Computed values

crystal, symmetry, case, functional, remark, result
bare GaAs(110), -, "reaction PH3(g) → PH2* + H* (dissociative adsorption; PH2 goes to the Al atom and H to the As atom) at two bonded surface atoms (bare Al and bare As), periodic surface cell, 1.35 nm²", RPBE//r2SCAN+rVV10, not checked against measurements, E_ads before reaction (negative = bound) -0.40 eV; ΔE_rxn from the separated reactants to the product -0.17 eV
sinoite (disilicon dinitride oxide), -, "Al_Si–Al_Si pair, charge -1, spin 1/2, about C1 symmetry, nucleus: O with 1 Si at 1.59 Å and 1 Al at 1.70 Å, 2.81 Å from the atom with the most spin", r2SCAN on HSE06 geometries, -, oxygen-17 quadrupole coupling constant (QCC) -3.11 MHz; site spin magnetisation (Voronoi-cell integration) 0.018 electrons
amorphous SiO₂ surface model (OH coverage = 4.1 nm⁻²), -, "band of the rock of CH2 bonded to C and N (mixed with the rock of CH3 bonded to C; one mode per cell) at the reacting site before the step (O)2Hf(NEtMe)2* + H2O → (O)2Hf(NEtMe)(OH)* + HNEtMe (earlier: Hf(NEtMe)4 binds at O-H and loses NEtMe as HNEtMe, then the grafted group loses NEtMe as HNEtMe to another O-H), supercell cross-section 1.5 nm²", PBEsol, "such values missed their lab check in r2SCAN+rVV10; one small patch, and a learned potential made the glass", harmonic vibrational wavenumber ν̃ 763 1/cm
monoclinic hafnium dioxide, P2₁/c, "Ti_Hf–Mg_Hf pair, q = 0", r2SCAN, -, Bader charge on a single Hf atom at 4.0 Å from the defect centre 2.65 e; Bader charge on a single Hf atom at 4.4 Å from the defect centre 2.65 e; Bader charge on a single Hf atom at 5.1 Å from the defect centre 2.66 e
bare 4H-SiC(11-20), -, "O atom (bonded to H and C, and to Si of the surface) of intact adsorbed MeOH, coverage 0.93 per nm²", PBEsol ΔSCF on r2SCAN+rVV10 geometries, "not checked against measurements; at best metastable, as a reacted form is lower", O 1s core-level shift relative to O bonded to H and C in gas-phase methanol 0.06 eV
"the aqueous cleavage of the Si-C bond of SiF3-CH2Cl (a cluster model of a low-k film, as made or after a plasma) by water", -, "3 further explicit waters, in pure water, associative path", B3LYP-D4/C-PCM, this method missed its lab check, Gibbs energy change at 25 °C on going from the structure at the foot of the ωB97M-V barrier to the one at its top 143.7 kJ/mol
(CH₃)₃CNH₂* → CH₃C(CH₂)(CH₃)NH₂* + H* on Cp-precovered Ir(111) (1.9 Cp/nm²), -, cell cross-section 1.61 nm^2, optB88-vdW//rev-vdW-DF2, the same calculation in rev-vdW-DF2 missed its lab check on clean surfaces' barriers; the layer has a lower arrangement that the search missed; any barrier to entering the layer is left out, transition-state energy referenced to the vapor-phase reactant -0.42 eV
In₂O₃ (amorphous), -, "O atom (bonded to 4 In; 3.11 Å from the defect) at an O vacancy with one H 2.8 Å away (charge -1; as H on metal; the missing O was bonded to 4 In; the metals nearest to the vacant site are In at 1.8 Å, In at 2.1 Å, In at 2.1 Å, In at 2.6 Å and In at 3.7 Å)", r2SCAN, "such values missed their lab check; a learned potential made the glass; it may ionize in a larger cell; metals trap two of the electrons, and in HSE06 such forms are almost never as stable as charge +1", ¹⁷O quadrupole coupling constant (C_Q) -2.36 MHz; electric field gradient asymmetry parameter 0.45
amorphous In-Ga-Zn oxide (In:Ga:Zn = 3:2:1), -, "Ga atom (bonded to 4 O; 3.86 Å from the defect) at an O vacancy with one H 2.3 Å away (charge -1; as H on metal; the missing O was bonded to 2 In and 2 Ga; the metals nearest to the vacant site are In at 1.8 Å, Ga at 2.2 Å, In at 2.4 Å, Ga at 2.4 Å and In at 2.8 Å)", HSE06 on r2SCAN geometries, "such values missed their lab check; a learned potential made the glass; metals trap two of the electrons, and in HSE06 such forms are almost never as stable as charge +1", C_Q (e²qQ/h) of ⁷¹Ga -16.1 MHz
otherwise clean Ge(001)-2×1 with an in-plane strain of −3.0%, -, "reaction SiH2Cl* → SiHCl* + H* (decomposition of an adsorbed fragment; the group's H moves to a surface Ge atom that is two bonds from its site, and its Si atom bonds to a surface Ge atom that is two bonds from its site) at the two atoms of one dimer (Ge-SiH2Cl and Ge-Cl), periodic surface cell, 2.41 nm²", r2SCAN+rVV10, "a state with two lone dangling bonds may have a lower, spin-polarized form", ZPE correction to the reaction energy -0.01 eV
"calcium-doped ZnO, hexagonal BN-like polymorph with planarity enforced, 8.33% cation-site doping", -, "epitaxial constraint: wurtzite-phase (0001), biaxial strain +3%, single quasirandom configuration, Zn₄₄Ca₄O₄₈", PBEsol, the same calculation in HSE06 missed its lab check, theoretical band gap Eg (counting any defect levels) 1.23 eV
dissociation step *Al(CH₃)₃ → *Al(CH₃)₂ + *CH₃ on O/Ru(0001) with 9.8 O atoms per nm² already on the surface, -, cell cross-section 1.02 nm^2, r2SCAN+rVV10//rev-vdW-DF2, "the same calculation in rev-vdW-DF2 missed its lab check on clean surfaces' barriers; any barrier to entering the layer is left out; no saddle, as the path falls straight to the products", peak energy of the proposed reaction pathway with respect to the gaseous reactant -1.83 eV
hexagonal La2O3, P-3m1, "Ti on La's site, charge -1, atom: Ti with 4 O at 1.94 to 2.02 Å, part of the defect", r2SCAN, the ground state's spin is unsure, ground-state partial charge on titanium from Bader analysis 1.51 e
monoclinic HfO₂(010) sandwiched between Pt(111) electrodes, -, "Si on Hf's site (3.2 Å into the monoclinic HfO2(010) from the electrode's outer plane; nearest its centre are Si at 0.0 Å, O at 1.7 Å and O at 1.7 Å) in a stack", PBEsol on r2SCAN geometries, atoms' shifts narrowly missed their lab check; one small model of the interface; atoms move off their sites, "change in initial-state Hf 4f binding energy caused by the defect at one atom 3.1 Å from its centre 0.07 eV; change in initial-state Hf 4f binding energy caused by the defect at one atom 3.3 Å from its centre 0.44 eV; defect-induced initial-state Pt 4f binding-energy shift for one atom 3.5 Å from the defect center (lower-valued of 2 site types at that distance) -0.16 eV; defect-induced chemical shift of the platinum 4f binding energy (initial state, one atom, higher-valued of 2 environments at 3.5 Å from the defect centre) -0.01 eV; change in initial-state Hf 4f binding energy caused by the defect at one atom 3.5 Å from its centre 0.31 eV; initial-state O 1s core-level shift (CLS) in binding energy due to the defect for a single atom at 3.5 Å from its centre (3rd highest in value of 3 inequivalent sites there) -0.27 eV"
"initially bare Mo(100), after adsorbing 5.1 Br per nm²", -, "reaction HBr(g) → Br(surface) + 1/2 H2(g), 0.79 nm² cell", rev-vdW-DF2//r2SCAN+rVV10, r2SCAN+rVV10 missed its lab check; r2SCAN+rVV10's magnetism here may be an artefact, average ΔE of reaction over the coverage range from zero to the present coverage -2.50 eV
cubic scandium(III) oxide, Ia3̄, Br_O, HSE06, an unsure finite-size correction; the carriers may be the host's own; a charge may not be stable; the host's gap may be too narrow; this method missed its lab check, (5+/3+) defect level above the top of the valence band 0.52 eV; (5+/3+) defect level below the bottom of the conduction band 5.20 eV
BaSnO3, Pm-3m, "cleavage on the (100) plane, cubic perovskite structure, cut between atomic planes 2.07 Å apart, with Ba and O outermost on one side and Sn and O on the other", r2SCAN+rVV10 on r2SCAN geometries, not checked against measurements; may depend on the slab's thickness, "relaxed W_sep (1×1 cell, total for the two surfaces) 2.81 J/m²; ideal work of separation W_sep to create two unrelaxed surfaces 2.92 J/m²"
a-Al₂O₃/a-In₃GaZn₂O₈ stack, -, "O atom (bonded to 1 H at 0.98 Å, 1 Zn at 2.00 Å and 2 In at 2.11 to 2.50 Å; bonded to the added H; 6.6 Å into the amorphous In3GaZn2O8 from the other interface) at W on In's site with added H (charge +4; 7.1 Å into the amorphous In3GaZn2O8 from the interface) in a stack", PBEsol ΔSCF on HSE06 geometries, atoms' shifts narrowly missed their lab check; one small model of the interface; includes a wider rearrangement of the stack, core-level shift (CLS) of O 1s from its mean binding energy inside the pristine (defect-free) amorphous In₃GaZn₂O₈ 2.26 eV; initial-state contribution to the O 1s core-level shift relative to the mean line position inside defect-free amorphous In₃GaZn₂O₈ 1.71 eV; final-state relaxation component of the oxygen 1s photoemission shift from the average line inside the amorphous In₃GaZn₂O₈ before the defect is introduced 0.55 eV
ordered Hf₀.₅Zr₀.₅O₂, Pc, "Sc_Hf–Al_Zr pair, polar o-phase, (001) planes stacked Hf/Zr/Hf/Zr, q = -1, spin state S = 1/2, local symmetry ~C1", r2SCAN on HSE06 geometries, this charge is never the stable one, total net spin on aluminum atoms -0.01 electrons; total net spin on hafnium atoms 0.00 electrons; total net spin on oxygen atoms 1.03 electrons; total net spin on scandium atoms -0.01 electrons; total net spin on zirconium atoms -0.01 electrons
(0001)-oriented α-Al₂O₃ with its surface hydroxylated to 15.3 bridging OH per nm², -, "Al atom (in C2H5Al; bonded to 2 C, and to 2 O of the surface) of the adsorbed product of the step O-AlMe2* + O → O-AlMe(CH2)* + OH (earlier: AlMe3 monomer binds at O-H and loses Me as CH4), adsorbed at an areal density of 0.73/nm²", r2SCAN ΔSCF on r2SCAN+rVV10 geometries, "its lab check passed, but had no case like this; its calibration, in a metal, may not carry over; the product may have lower forms", "Al 2p3/2 binding energy (referenced to the vacuum level of the adsorbate-free surface, calibrated to one measured line) 77.26 eV"
adsorbate-free Ta(110) surface, -, "ordered monolayer of the thiol C6HF5S (R-SH → RS* + ½ H2, R = pentafluorophenyl), 2-molecule cell, 3.72 molecules/nm²", rev-vdW-DF2, "this kind of calculation missed its lab check; a packing with broken molecules is lower, so the layer may not last", "monolayer thickness (top atom of the uncoated surface to top atom of the molecules, excluding H) 7.5 Å"
Pd in place of one Ta atom 1.2 Å below the Si-terminated TaSi2(10-12) surface, -, -, r2SCAN+rVV10 on rescaled rev-vdW-DF2 geometries, the same calculation in rev-vdW-DF2 missed its lab check on pure metals, "E_sub (Pd replacing Ta, solid Pd and Ta as references) 0.64 eV; ΔE_seg (this site minus the equivalent site at 4.2 Å depth) -1.45 eV"
"Si(100)-p(2×2) buckled-dimer surface, adsorbate-free", -, "reaction SiH(NMe2)3 → SiH(NMe2)2* + NMe2* (dissociative adsorption), slab area 1.18 nm² per cell", transition-state theory on rev-vdW-DF2//r2SCAN+rVV10, r2SCAN+rVV10 missed its lab check on barriers, base-10 logarithm of the forward reaction rate constant (s⁻¹) from the adsorbed complex at 100 °C 7.7; base-10 logarithm of the forward reaction rate constant (s⁻¹) from the adsorbed complex at 200 °C 8.8; base-10 logarithm of the forward reaction rate constant (s⁻¹) from the adsorbed complex at 300 °C 9.5; base-10 logarithm of the forward reaction rate constant (s⁻¹) from the adsorbed complex at 400 °C 10.1
m-zirconium oxide, -, "Cl_O, O site with Zr coordination number 3 and average bond distance 2.09 Å, supercell moment 0 μB for charge +1, 1 μB for charge 0", r2SCAN, the host also self-traps holes; such values missed their lab check, full width at half maximum of the emission band at 0 K for hole capture at charge 0 0.50 eV